formula  symmetry  case  method  remark  result  experimental value
gas-phase reaction Ta(NtBu)(NEtMe)3 + HF → Ta(NtBu)F(NEtMe)2 + HNEtMe  -  -  r2SCAN-D4//PBE0-D3(BJ)  not checked against measurements; the reactants first form a complex; the barrier from the reactants' complex may be much higher  single-step enthalpy barrier at 298 K from separated reactants -45.1 kJ mol⁻¹  -
single Mg atom on freestanding monolayer h-BN with a divacancy  -  at the saddle point for penetration through the sheet  r2SCAN+rVV10  -  deformation energy of the sheet 1.11 eV  -
ordered Hf0.5Zr0.5O2  #2  C(Hf), ordered alloy, under the most favorable growth conditions for the defect, Δμ_C = -1.89 eV and Δμ_Hf = -9.21 eV relative to the elemental phases  r2SCAN with HSE06 band edges  not checked against measurements  energy of formation for net charge 0 with the electron chemical potential at the VBM 2.00 eV; energy of formation for net charge -1 with the electron chemical potential at the VBM 6.34 eV; energy of formation for net charge -2 with the electron chemical potential at the VBM 10.89 eV; E_form (E_F at midgap) 2.00 eV  -
gas-phase ion-pair formation e⁻ + TaCl2(NMe2) → TaCl(NMe2)⁺ + Cl⁻ + e⁻  -  -  B2GP-PLYP-D3(BJ)//ωB97X-D3(BJ)  not checked against measurements; a ground state's spin is unsure  thermodynamic threshold energy at 0 K 7.93 eV  -
Ga in place of one Ta atom 4.6 Å below the Ta(110) surface  -  -  rev-vdW-DF2  -  Ga height above the topmost atoms of the clean surface -4.57 Å; off-site relaxation distance of gallium 0.00 Å; shortest Ga–Ta distance 2.86 Å; Bader charge on Ga -0.63 e; maximum relaxation distance of any host atom 0.04 Å  -
the gas-phase ion-pair formation e⁻ + Hf(CF3)(OMe)3 → Hf(OMe)3⁺ + CF3⁻ + e⁻  -  -  ωB97M-V//ωB97X-D3(BJ)  not checked against measurements  thermodynamic threshold energy at 0 K 7.73 eV  -
Si substituting for Co at the coincidence interface of Si-terminated CoSi2(111) with N-terminated wurtzite AlN(000-1)  -  most stable site, one antisite atom per 1.10 nm², matched at 9:13 surface cells, rotated by 13.9°, AlN strained by 0.7% and 0.7%  r2SCAN meta-GGA  an idealized interface, with no sites tried inside the AlN  minimum Si-N distance from the antisite atom 1.83 Å; nearest-neighbor Si-Si separation around the Si antisite 2.26 Å; Voronoi atomic volume of the antisite Si atom 13.5 Å3  -
wurtzite AlN with In on 16.7% of the cation sites  -  (0001) film at -2% biaxial strain, one quasi-random Al40In8N48 cell  r2SCAN meta-GGA  the same calculation in r2SCAN+rVV10 missed its lab check  ordinary component of the high-frequency dielectric tensor, E ⊥ c 4.51; optical dielectric constant along the c-axis 4.78  -
HfO2/SiO2 on Si(001) (model 2)  -  mean line of the regular O atoms inside the amorphous SiO2 on the channel's lower face in a stack  PBEsol ΔSCF on HSE06 geometries  one small model of the interface; includes this model's interface dipole  O 1s core-electron binding-energy shift ΔE_b against the interior average of the amorphous SiO2 on the top face of the channel -0.34 eV  -
cyclo[C(CHCH2)CHCHCHCH]* on Ni(111)  -  -  optB88-vdW//rev-vdW-DF2  the same calculation in rev-vdW-DF2 missed its lab check  ΔE_form (ref. CH4(g) and H2(g)) 5.94 eV  -
reaction NiCp(NO)* + H* → Ni(NO)* + CpH* on Ni/Si-terminated NiSi(111)  -  -  harmonic transition-state theory on rev-vdW-DF2  this method missed its lab check on barriers; the path may rise further; a lower path, on which other bonds change too, may exist; only an estimate, as no saddle converged; further bonds break past the saddle  200 °C forward rate constant per site at unit coverages, log10(k/s⁻¹) -4.9; 300 °C forward rate constant per site at unit coverages, log10(k/s⁻¹) -1.7; 400 °C forward rate constant per site at unit coverages, log10(k/s⁻¹) 0.6; 300 °C reverse rate constant per site at unit coverages, log10(k/s⁻¹) -2.0  -
a-In–Ga–Zn–O with cation ratio In:Ga:Zn = 1:3:2  -  Zn atom (bonded to 3 O and 1 H; to 4 O without the defect; 1.77 Å from the defect) at an O vacancy holding one H (charge +1; as H on metal; the missing O was bonded to 2 Ga and 1 Zn; nearest metals Ga at 1.9 Å, Zn at 1.9 Å, Ga at 2.4 Å, Ga at 3.7 Å and Zn at 3.9 Å)  r2SCAN meta-GGA  such values missed their lab check; a learned potential made the glass  C_Q(⁶⁷Zn) 12.5 MHz; asymmetry parameter of the nuclear quadrupole interaction 0.80  -
Ru atom dissolved interstitially in amorphous HfAl2O5  -  E_F − E_VBM = E_g/2  r2SCAN+rVV10 on r2SCAN geometries  not checked against measurements; a learned potential made the glass  most stable charge state 2 e  -
am-InGaZnO4  -  In atom (with a share of the trapped electrons; neighbours O at 2.10, 2.17, 2.31 and 2.33 Å; nearest metal Zn at 2.57 Å; 1.66 Å from the defect) at an O vacancy (charge 0; the missing O was bonded to 3 In and 1 Zn; nearest metals In at 1.7 Å, Zn at 1.7 Å, In at 2.3 Å, In at 2.6 Å and Ga at 3.6 Å)  LAK on r2SCAN geometries  such values missed their lab check, which had only other elements; a learned potential made the glass  ¹¹⁵In NQCC (C_Q) -305 MHz; asymmetry parameter of the nuclear quadrupole interaction 0.49  -
C1 Si1  #216  O_C at the ESF on the (111) plane, defect charge of 0  r2SCAN meta-GGA  -  Q_Bader(O), site nearest the fault plane -1.70 e; distance between oxygen and its closest atom, for O on the site nearest the fault plane 1.674 Å; Bader charge of O far from the fault -1.72 e; shortest interatomic distance to O at a site far from the fault 1.879 Å; relaxation volume far from the fault 0.4 Å3  -
gaseous Hf(N(CH3)2)3Cp  -  10 Pa partial pressure, N2 buffer gas at 100 Pa  unimolecular rate theory on ωB97M(2)//PBE0-D3(BJ)  the same calculation in ωB97M-V missed its lab check on main-group rates  log10 of an upper bound on the total one-step unimolecular decomposition rate in s⁻¹ at 100 °C -12.0; log10 of an upper bound on the total one-step unimolecular decomposition rate in s⁻¹ at 200 °C -5.5; log10 of an upper bound on the total one-step unimolecular decomposition rate in s⁻¹ at 300 °C -1.3; log10 of an upper bound on the total one-step unimolecular decomposition rate in s⁻¹ at 400 °C 1.6; temperature giving an upper bound of 0.01 s⁻¹ on the total first-order rate constant for one-step unimolecular decomposition 280 °C  -
Ca-Ta co-doped wurtzite GaN with 4.17% Ca and 2.08% Ta on the cation sites  -  fully relaxed, one Ga45Ca2TaN48 SQS, uniform switching through the layered hexagonal (P6_3/mmc) structure  DFT-LDA  the same calculation in r2SCAN+rVV10 missed its lab check; real films switch at far lower fields  intrinsic E_c from the steepest slope of the path (forward) 37.0 MV/cm; intrinsic switching field from the maximum slope of the energy path, backward 37.0 MV/cm  -
amorphous ternary oxide containing indium and gallium in a mole ratio of 1 to 2  -  O atom (of a hydroxyl; neighbours In at 2.10 Å (which has 5 O), In at 2.15 Å (6 O); H at 0.979 Å; 0.98 Å from the defect) at interstitial H (charge -1; as a hydroxyl; nearest metals Ga at 2.5 Å, In at 2.6 Å, Ga at 2.7 Å, In at 2.7 Å and In at 3.5 Å)  LAK ΔSCF on r2SCAN geometries  a learned potential made the glass; metals trap two of the electrons, and in HSE06 such forms are almost never as stable as charge +1; includes a lasting rearrangement of the glass; without the cell's charged background, about 0.2 eV higher per unit of positive charge  oxygen 1s core-level binding energy minus its mean value in the film without defects 0.49 eV  -
the gas-phase reaction GeH2Me2 → GeH2Me + Me  -  -  r2SCAN-D4//PBE0-D3(BJ)  -  bond dissociation enthalpy at 298 K 305.8 kJ mol⁻¹  -
electron-induced heterolytic cleavage CCl3O → COCl2⁺ + Cl⁻ in the gas phase  -  parent molecule: trichloromethoxy radical  PBE0-D3(BJ)//ωB97X-D3(BJ)  not checked against measurements  thermodynamic threshold energy at 0 K 7.22 eV  -
dried amorphous SiO2, with strained, exposed Si and 1.4 free OH per nm²  -  C atom (bonded to O and 2 C; one of 2 alike) of intact adsorbed acetylacetone (enol), coverage 0.69 per nm²  PBEsol ΔSCF on r2SCAN+rVV10 geometries  its lab check passed, but had no case like this; one small patch, and a learned potential made the glass; the surface is metastable, as it has a lower form; at best metastable, as a reacted form is lower; less sure, as electrons probably drifted into a level that the hole pulls down  BE(C 1s) relative to E_vac of the surface prior to adsorption (single-line experimental calibration) 293.72 eV  -
zirconium at the coincidence-lattice interface of copper (111) with the nitrogen-terminated (111) face of TiN  -  Γ = 1/0.66 atoms/nm², 4:3 interface supercell, twisted by 30°, TiN lattice strained -2.4% and -2.4%  RPBE  the same calculation in r2SCAN missed its lab check; an idealized interface, with no sites tried inside the TiN; the two sides sheared, so it depends on the coverage  solute-induced change in the work of separation per solute atom in the Rice-Wang model, solute on the Cu side after fracture (negative = embrittling) 2.79 eV  -
amorphous In2O3  -  O atom (neighbours In at 2.09 Å (which has 5 O), In at 2.12 Å (6 O), In at 2.17 Å (6 O), In at 2.30 Å (5 O); 2.61 Å from the defect) at interstitial H (charge -1; as H on metal; nearest metals In at 1.9 Å, In at 2.0 Å, In at 2.9 Å, In at 3.1 Å and In at 3.1 Å)  LAK ΔSCF on r2SCAN geometries  not checked against measurements; a learned potential made the glass; usually not the lowest form at this charge; without the cell's charged background, about 0.2 eV higher per unit of positive charge  oxygen 1s core-level binding energy minus its mean value in the film without defects 0.08 eV  -
C15 ZrZn2  -  -  rev-vdW-DF2  not checked against measurements  E_form -0.30 eV per atom  formation enthalpy = -148 kJ/mol (298 K)